Computed values

With r2SCAN+rVV10, we obtain for S4 Se2 Ta2 Ti1 [#156] a magnetic moment of 0.2 μB/atom.